Calculated properties

Calculations on a sheet of Hf2TiS6 (C2/m, No. 12) (thickness of 2 layers) with HSE06 yield a calculated band-gap energy of 1.42 eV. With r²SCAN, we obtain for LaYSe2 (P4/mmm, No. 123) a calculated band-gap energy of 0.00 eV.